Calculated properties

compound & space group & method & remark & result \\
\hline
Cs$_3$AuGe$_4$ & Pmmn, No. 59 & HSE06 + SOC & - & undoped conductivity over relaxation time (600 K) 8.2e-05 ×10¹⁸ per Ω m s; undoped conductivity over relaxation time (900 K) 0.0079 ×10¹⁸ per Ω m s \\
Sr$_4$SbPO & I4mm, No. 107 & r2SCAN + SOC & - & undoped conductivity over relaxation time (a, 900 K) 0.0014 ×10¹⁸ per Ω m s; undoped conductivity over relaxation time (c, 900 K) 0.00023 ×10¹⁸ per Ω m s \\
MoTe$_4$Br & P$\bar{1}$, No. 2 & r2SCAN + SOC & The undoped crystal's own electrons and holes change the coefficient by 10 μV/K or more up to 10¹⁹ per cm³ at 900 K, and the second set's often at heavier doping and lower temperature too. Those values, of which some even have their sign reversed, hang on the gap, and on giving electrons and holes the same relaxation time. r2SCAN usually makes a gap too narrow. HSE06 gives these bands a gap of 1.29 eV & undoped conductivity over relaxation time (600 K) 0.0014 ×10¹⁸ per Ω m s; undoped conductivity over relaxation time (900 K) 0.047 ×10¹⁸ per Ω m s \\
Sn$_5$TeSe$_4$ & C2/m, No. 12 & r2SCAN + SOC & The undoped crystal's own electrons and holes change the coefficient by 10 μV/K or more up to 10¹⁸ per cm³ at 300 K, up to 10¹⁹ at 600 K and up to 10²⁰ at 900 K, and the second set's often at heavier doping and lower temperature too. Those values, of which some even have their sign reversed, hang on the gap, and on giving electrons and holes the same relaxation time. r2SCAN usually makes a gap too narrow. HSE06 gives these bands a gap of 0.14 eV & undoped conductivity over relaxation time (third, 300 K) 0.32 ×10¹⁸ per Ω m s; undoped conductivity over relaxation time (third, 600 K) 3.6 ×10¹⁸ per Ω m s; undoped conductivity over relaxation time (third, 900 K) 10 ×10¹⁸ per Ω m s \\
Sb$_2$Te$_5$ & C2/m, No. 12 & r2SCAN + SOC & The undoped crystal's own electrons and holes change the coefficient by 10 μV/K or more up to 10¹⁹ per cm³ at 600 K and up to 10¹⁹ at 900 K, and the second set's often at heavier doping and lower temperature too. Those values, of which some even have their sign reversed, hang on the gap, and on giving electrons and holes the same relaxation time. r2SCAN usually makes a gap too narrow. HSE06 gives these bands a gap of 0.49 eV & undoped conductivity over relaxation time (third, 300 K) 0.0010 ×10¹⁸ per Ω m s; undoped conductivity over relaxation time (third, 600 K) 0.057 ×10¹⁸ per Ω m s; undoped conductivity over relaxation time (third, 900 K) 0.28 ×10¹⁸ per Ω m s \\
stannite Cu$_2$CdGeS$_4$ & - & r2SCAN + SOC & The undoped crystal's own electrons and holes change the coefficient by 10 μV/K or more up to 10¹⁹ per cm³ at 900 K, and the second set's often at heavier doping and lower temperature too. Those values hang on the gap, and on giving electrons and holes the same relaxation time. r2SCAN usually makes a gap too narrow. HSE06 gives these bands a gap of 1.60 eV & undoped conductivity over relaxation time (600 K) 0.0042 ×10¹⁸ per Ω m s; undoped conductivity over relaxation time (900 K) 0.088 ×10¹⁸ per Ω m s \\
AuInSnSe$_3$ & Cmcm, No. 63 & r2SCAN + SOC & The undoped crystal's own electrons and holes change the coefficient by 10 μV/K or more up to 10¹⁹ per cm³ at 600 K and up to 10¹⁹ at 900 K, and the second set's often at heavier doping and lower temperature too. Those values hang on the gap, and on giving electrons and holes the same relaxation time. r2SCAN usually makes a gap too narrow. HSE06 gives these bands a gap of 0.63 eV & undoped conductivity over relaxation time (300 K) 0.0025 ×10¹⁸ per Ω m s; undoped conductivity over relaxation time (600 K) 0.21 ×10¹⁸ per Ω m s; undoped conductivity over relaxation time (900 K) 1.2 ×10¹⁸ per Ω m s \\
Zn$_5$Te$_4$S & Imm2, No. 44 & HSE06 + SOC & - & undoped conductivity over relaxation time (900 K) 4.4e-05 ×10¹⁸ per Ω m s \\
wurtz-stannite Cu$_2$HgSiS$_4$ & - & HSE06 + SOC & - & undoped conductivity over relaxation time (900 K) 0.00024 ×10¹⁸ per Ω m s \\
BaAg2O4 & I41/a & r2SCAN + SOC & The undoped crystal's own electrons and holes change the coefficient by 10 μV/K or more up to 10¹⁹ per cm³ at 900 K, and the second set's often at heavier doping and lower temperature too. Those values hang on the gap, and on giving electrons and holes the same relaxation time. r2SCAN usually makes a gap too narrow. HSE06 gives these bands a gap of 2.45 eV; The holes are so heavy that they may hop rather than move in bands, which the calculation assumes & undoped conductivity over relaxation time (a, 600 K) 4.1e-05 ×10¹⁸ per Ω m s; undoped conductivity over relaxation time (a, 900 K) 0.0039 ×10¹⁸ per Ω m s; undoped conductivity over relaxation time (c, 600 K) 6.9e-05 ×10¹⁸ per Ω m s; undoped conductivity over relaxation time (c, 900 K) 0.0064 ×10¹⁸ per Ω m s \\
Ag2CdGeO4 & I-4 & HSE06 + SOC & - & undoped conductivity over relaxation time (600 K) 0.0014 ×10¹⁸ per Ω m s; undoped conductivity over relaxation time (900 K) 0.037 ×10¹⁸ per Ω m s \\
Ca$_2$MgAs$_2$ & Cmc2$_1$, No. 36 & HSE06 + SOC & - & undoped conductivity over relaxation time (900 K) 7.1e-05 ×10¹⁸ per Ω m s \\
As & Cmce & r2SCAN + SOC & The undoped crystal's own electrons and holes change the coefficient by 10 μV/K or more up to 10¹⁹ per cm³ at 300 K, up to 10¹⁹ at 600 K and up to 10²⁰ at 900 K, and the second set's often at heavier doping and lower temperature too. Those values, of which some even have their sign reversed, hang on the gap, and on giving electrons and holes the same relaxation time. r2SCAN usually makes a gap too narrow. HSE06 gives these bands a gap of 0.28 eV & undoped conductivity over relaxation time (a, 300 K) 0.078 ×10¹⁸ per Ω m s; undoped conductivity over relaxation time (a, 600 K) 0.40 ×10¹⁸ per Ω m s; undoped conductivity over relaxation time (a, 900 K) 1.2 ×10¹⁸ per Ω m s; undoped conductivity over relaxation time (b, 300 K) 0.55 ×10¹⁸ per Ω m s; undoped conductivity over relaxation time (b, 600 K) 2.4 ×10¹⁸ per Ω m s; undoped conductivity over relaxation time (b, 900 K) 5.3 ×10¹⁸ per Ω m s \\
TlCu3Se2 & C2/m & HSE06 + SOC & - & undoped conductivity over relaxation time (third, 300 K) 4.8e-06 ×10¹⁸ per Ω m s; undoped conductivity over relaxation time (third, 600 K) 0.0076 ×10¹⁸ per Ω m s; undoped conductivity over relaxation time (third, 900 K) 0.13 ×10¹⁸ per Ω m s \\
Ca$_4$SbAsO & I4mm, No. 107 & r2SCAN + SOC & - & undoped conductivity over relaxation time (900 K) 0.00090 ×10¹⁸ per Ω m s \\
HfGeTe & P4/nmm, No. 129 & r2SCAN + SOC & The undoped crystal's own electrons and holes change the coefficient by 10 μV/K or more up to 10²¹ per cm³ at 300 K, up to 10²¹ at 600 K and up to 10²¹ at 900 K, and the second set's often at heavier doping and lower temperature too. Those values, of which some even have their sign reversed, hang on the overlap, and on giving electrons and holes the same relaxation time. r2SCAN can close a real gap. HSE06 gives these bands no gap & undoped conductivity over relaxation time (a, 300 K) 340 ×10¹⁸ per Ω m s; undoped conductivity over relaxation time (a, 600 K) 340 ×10¹⁸ per Ω m s; undoped conductivity over relaxation time (a, 900 K) 340 ×10¹⁸ per Ω m s; undoped conductivity over relaxation time (c, 300 K) 32 ×10¹⁸ per Ω m s; undoped conductivity over relaxation time (c, 600 K) 31 ×10¹⁸ per Ω m s; undoped conductivity over relaxation time (c, 900 K) 32 ×10¹⁸ per Ω m s \\